DFT results

Q: What does HSE06-D3(BJ)//r²SCAN+rVV10 give for the reaction Si-H* + SiCl4 → Si-SiCl3* + HCl (ligand exchange on a hydrogen-ended surface) on Si(111) with all top-layer Si atoms singly H-terminated (calculated in a cell of 1.15 square nanometers) (remark: not checked against measurements)?
A: The binding energy of the reactant to the surface (negative if bound) is -0.41 eV, the reaction energy from separated reactants to separated products is 0.24 eV, the overall reaction energy at the most favourable site found (isolated reactants → isolated products) is 0.18 eV, the E(adsorbed products before desorption) − E(separated reactants) is 0.01 eV and the desorption energy of the gaseous byproduct is 0.23 eV.

Q: What does HSE06-D3(BJ)//r²SCAN+rVV10 give for the reaction Si2H6(g) → SiH3* + SiH3* (dissociative adsorption) at the two atoms of one dimer (bare Si and bare Si) on H-passivated Si(001)-2×1, except at the reaction site, with a single subsurface Ge atom just below that site (cell cross-section 2.36 nm² parallel to the surface) (remark: not checked against measurements)?
A: The E_ads of the unreacted molecule (negative = bound) is -0.64 eV and the E(product) − E(separated reactants) is -2.86 eV.

Task: estimate the rev-vdW-DF2//r²SCAN+rVV10 result for the reaction H(g) + Br* → HBr(g) (abstraction by a radical) at a surface Ge atom on Ge(001)-2x1:Br (cell cross-section 2.56 nm² parallel to the surface) (remark: not checked against measurements).
Answer: E_ads of the unreacted molecule (negative = bound) -0.09 eV, reaction energy from separated reactants to separated products -0.95 eV, energy of reaction from isolated reactants to adsorbed products, before any product desorbs -1.30 eV and desorption energy E_des (gaseous product) 0.34 eV

Q: What does rev-vdW-DF2//r²SCAN+rVV10 give for the etch step (*N)2(*NH)GeF + HF(g) → (*N)2GeF2···*NH2 (HF adding across the Ge-N back bond (to *NH); Ge in place of the reacting Si atom) on β-Si3N4(0001) with 6.0 NH2 and 6.0 NH per nm² (1.50 nm² cell) (remark: not checked against measurements)?
A: The adsorption energy ΔE_ads of the unreacted species (more negative = more strongly bound) is -0.72 eV and the energy change on forming the product from the separated reactants is -0.10 eV.

Task: estimate the RPBE//r²SCAN+rVV10 result for the ligand transfer F* + Al(CH3)3 → CH3* + AlF(CH3)2, which hands CH3 to a top Hf atom (originally bonded to 6 F) on HfF4 (100) surface (simulation cell with a 1.52 nm² cross-section parallel to the surface) (remark: not checked against measurements).
Answer: adsorption energy E_ads prior to reaction, with negative values for exothermic adsorption -0.16 eV, reaction energy from the separated reactants to the separated products 0.33 eV, energy of reaction from the isolated reactants to the adsorbed products, without desorption -0.29 eV and desorption energy of the product molecule 0.61 eV

Q: What does HSE06-D3(BJ)//r²SCAN+rVV10 give for the etch step (*O)2SiF2 + HF(g) → (*O)SiF3 + *OH (HF breaking the Si-O back bond, with a neighbouring group of the surface as the proton's relay; once the site has reacted with 1 HF) on a-SiO2 with a free-OH surface coverage of 1.4 groups/nm² (1.45 nm² slab cell, reaction at the Si with starting bonds of 1.58 and 1.58 Å to F and 1.59 and 1.60 Å to O, of which the 1.60 Å one is cleaved) (remark: not checked against measurements; one patch of a glass that a learned potential made; one site of one small amorphous model; the surface is metastable, as it has a lower form)?
A: The adsorption energy ΔE_ads of the unreacted species (more negative = more strongly bound) is -0.39 eV.

Task: estimate the RPBE//r²SCAN+rVV10 result for the reaction O-Zr(C5H5)(NMe2)2* + H2O → O-Zr(C5H5)(NMe2)(OH)* + HNMe2 (co-reactant's ligand exchange; following O-H* + ZrCp(NMe2)3 → O-Zr(C5H5)(NMe2)2* + HNMe2; the grafted Zr is bonded to two O of the surface) on hydroxylated monoclinic ZrO2(-111), with 4.5 bridging OH per nm² (1.33 nm² cell) (remark: not checked against measurements).
Answer: E_ads of the unreacted molecule (negative = bound) -0.46 eV, reaction energy from separated reactants to separated products -1.66 eV and energy of reaction from isolated reactants to adsorbed products, before any product desorbs 0.14 eV

Task: estimate the rev-vdW-DF2//r²SCAN+rVV10 result for the reaction HfCl4 → HfCl3* + Cl* (dissociative adsorption) on clean w-ZnO(10-10) (cell cross-section 1.34 nm² parallel to the surface) (remark: not checked against measurements).
Answer: E_ads of the unreacted molecule (negative = bound) -3.45 eV and E(product) − E(separated reactants) -3.27 eV

Q: What does RPBE//r²SCAN+rVV10 give for the etch step *Ga + *OH + HF(g) → *Ga-F + H2O(g) (HF turning OH into H2O) on hydroxylated β-Ga2O3(010), with 5.8 terminal OH and 5.8 bridging OH per nm² (computational cell spanning 1.37 nm² in the surface plane) (remark: not checked against measurements)?
A: The adsorption energy ΔE_ads of the unreacted species (more negative = more strongly bound) is -0.54 eV, the reaction energy from separated reactants to separated products is -0.17 eV, the ΔE_rxn (separated reactants → separated products, best site found) is -0.51 eV and the ΔE_rxn from isolated reactants to adsorbed products (before desorption) is -0.64 eV.

Task: estimate the ωB97M-V//r²SCAN+rVV10 result for the reaction O-H* + HfCl4 → O-HfCl3* + HCl (first ligand exchange) on hydroxylated monoclinic HfO2(001) surface with a bridging OH density of 7.6 nm⁻² (cell cross-section 1.06 nm² parallel to the surface) (remark: not checked against measurements).
Answer: E_ads of the unreacted molecule (negative = bound) -3.09 eV, reaction energy from separated reactants to separated products -1.73 eV, reaction energy from separated reactants to separated products, best site found -2.31 eV, energy of reaction from isolated reactants to adsorbed products, before any product desorbs -2.19 eV and desorption energy E_des (gaseous product) 0.46 eV

Q: What does HSE06-D3(BJ)//r²SCAN+rVV10 give for the reaction SiH2Cl2(g) → SiHCl2* + H* (dissociative adsorption) at the two atoms of one dimer (bare Si and bare Si) on adsorbate-free Si(001)-(2×1) with one P atom immediately below the reaction site (cell cross-section 2.36 nm² parallel to the surface) (remark: not checked against measurements; its electronic state is in doubt)?
A: The E_ads of the unreacted molecule (negative = bound) is -0.58 eV and the E(product) − E(separated reactants) is -2.59 eV.

Task: estimate the HSE06-D3(BJ)//r²SCAN+rVV10 with a ωB97M-V cluster correction result for the etch step (*C)3SiH + HF(g) → (*C)3SiF + H2(g) (HF replacing H) on hydrogen-terminated 4H-SiC(0001) with one Si-H bond per top-layer Si atom (computational cell spanning 0.98 nm² in the surface plane) (remark: not checked against measurements; on the hexagonally stacked one of this polytype's two terraces).
Answer: adsorption energy ΔE_ads of the unreacted species (more negative = more strongly bound) -0.10 eV, reaction energy from separated reactants to separated products -1.29 eV, ΔE_rxn from isolated reactants to adsorbed products (before desorption) -1.33 eV and desorption energy E_des of the volatile product 0.04 eV

Q: What does r²SCAN+rVV10 give for the ligand transfer F* + BCl3 → Cl* + BFCl2, which hands Cl to a top Al atom (originally bonded to 6 F; already with 2 Cl in place of as many F) on α-AlF3(01-12) at its sixfold-coordinated site (simulation cell with a 1.92 nm² cross-section parallel to the surface) (remark: not checked against measurements)?
A: The adsorption energy E_ads prior to reaction, with negative values for exothermic adsorption is -1.10 eV and the energy of reaction from the isolated reactants to the adsorbed products, without desorption is 1.61 eV.

Task: estimate the RPBE//r²SCAN+rVV10 result for the reaction SiH2Cl2(g) → SiH2Cl* + Cl* (dissociative adsorption) at the two atoms of one dimer (bare Si and bare Si) on H-passivated Si(001)-2×1, except at the reaction site, with a single subsurface Sn atom just below that site (cell cross-section 2.36 nm² parallel to the surface) (remark: not checked against measurements).
Answer: E_ads of the unreacted molecule (negative = bound) 0.12 eV and E(product) − E(separated reactants) -1.60 eV

Task: estimate the r²SCAN+rVV10 result for the reaction Ru(dmbd)(CO)3 → Ru(dmbd)(CO)2* + CO* (dissociative adsorption; dmbd = 2,3-dimethylbutadiene) on bare Ru(0001) surface (cell cross-section 1.01 nm² parallel to the surface) (remark: not checked against measurements).
Answer: E_ads of the unreacted molecule (negative = bound) -4.03 eV, E(product) − E(separated reactants) -3.98 eV and reaction energy at the most stable site found, from separated reactants to product -4.74 eV

Task: estimate the rev-vdW-DF2//r²SCAN+rVV10 result for the reaction NH3(g) + CH3* → NH2* + CH4(g) (exchange with a surface group; the molecule's H atom bonds to the surface group's C atom, and the rest of the molecule stays on the surface) at a surface Ga atom on otherwise hydrogen-covered GaN (0001) face with a single Sc atom incorporated at the closest equivalent outermost-layer site not directly bonded to the reaction center (H coverage of 3/4 monolayer, adjacent Ga-H group, surface supercell of 1.05 nm²) (remark: not checked against measurements; the surface rearranged as it relaxed).
Answer: E_ads of the unreacted molecule (negative = bound) -0.90 eV, reaction energy from separated reactants to separated products 0.22 eV and energy of reaction from isolated reactants to adsorbed products, before any product desorbs 0.45 eV

Task: estimate the rev-vdW-DF2//r²SCAN+rVV10 result for the reaction Ru(dmbd)(CO)3 → Ru(dmbd)(CO)2* + CO* (dissociative adsorption; dmbd = 2,3-dimethylbutadiene) on bare Al(111) surface (cell cross-section 1.10 nm² parallel to the surface) (remark: not checked against measurements).
Answer: E_ads of the unreacted molecule (negative = bound) -0.44 eV, E(product) − E(separated reactants) -0.49 eV and reaction energy at the most stable site found, from separated reactants to product -0.53 eV

Q: What does RPBE//r²SCAN+rVV10 give for the etch step SF6(g) → 3 F (each on 1 W) + SF3 (near the surface, with no covalent bond to it), where the SF3 is held as a cation (SF6 breaking its S-F bond) on bare WC(0001), ending in W (simulation cell with a 0.88 nm² cross-section parallel to the surface) (remark: not checked against measurements)?
A: The adsorption energy E_ads prior to reaction, with negative values for exothermic adsorption is 0.17 eV and the energy of the product relative to the separated reactants is -3.20 eV.

Q: What does r²SCAN+rVV10 give for the reaction MoCl5 → MoCl4* + Cl* (dissociative adsorption) on monolayer h-BN (calculated in a cell of 1.35 square nanometers) (remark: not checked against measurements)?
A: The binding energy of the reactant to the surface (negative if bound) is -0.51 eV.

Q: What does rev-vdW-DF2//r²SCAN+rVV10 give for the etch step *TiCl2 + HCl(g) → *TiCl2-Cl + H (on 1 O) (HCl splitting its H-Cl bond) on chlorine-covered rutile TiO2(110) with 2.6 on-top and 2.6 bridge-site Cl atoms per nm² (reactant geometry around one Ti of the site: r(Ti-O) = 1.83, 1.84, 1.96, 2.01 Å, r(Ti-Cl) = 2.47, 2.50 Å, in-plane cell area 1.15 nm²) (remark: not checked against measurements; includes the strain of a crowded layer; sensitive to the slab's thickness)?
A: The adsorption energy E_ads prior to reaction, with negative values for exothermic adsorption is -0.56 eV.

Q: What does rev-vdW-DF2//r²SCAN+rVV10 give for the ligand transfer F* + SiCl4 → Cl* + SiFCl3, which hands Cl to a top Hf atom (originally bonded to 6 F) on a-HfOF2 (simulation cell with a 1.39 nm² cross-section parallel to the surface) (remark: not checked against measurements; one site of one small amorphous model)?
A: The adsorption energy E_ads prior to reaction, with negative values for exothermic adsorption is -0.43 eV, the reaction energy from the separated reactants to the separated products is -0.12 eV, the energy of reaction from the isolated reactants to the adsorbed products, without desorption is -0.43 eV, the desorption energy of the product molecule is 0.31 eV and the ΔE_r between separated reactants and separated products, surface in its lowest-lying structure found is -0.21 eV.

Q: What does r²SCAN+rVV10 give for the reaction O-H* + MoO2Cl2 → O-MoO2Cl* + HCl (first ligand exchange) on hydroxylated bixbyite Y2O3(111), with 3.1 bridging OH per nm² (1.94 nm² cell) (remark: not checked against measurements)?
A: The E_ads of the unreacted molecule (negative = bound) is -3.02 eV, the reaction energy from separated reactants to separated products is -1.12 eV, the reaction energy from separated reactants to separated products, best site found is -1.41 eV, the energy of reaction from isolated reactants to adsorbed products, before any product desorbs is -1.55 eV and the desorption energy E_des (gaseous product) is 0.43 eV.

Task: estimate the ωB97M-V//r²SCAN+rVV10 result for the ligand transfer Cl* + Al(CH3)3 → CH3* + AlCl(CH3)2, which hands CH3 to a top Zn atom (originally bonded to 4 Cl) on δ-ZnCl2(100) (1.82 nm² cell) (remark: not checked against measurements).
Answer: adsorption energy E_ads prior to reaction, with negative values for exothermic adsorption -0.53 eV, reaction energy from the separated reactants to the separated products 0.44 eV, energy of reaction from the isolated reactants to the adsorbed products, without desorption -0.17 eV, desorption energy of the product molecule 0.61 eV and ΔE_r between separated reactants and separated products, surface in its lowest-lying structure found 0.31 eV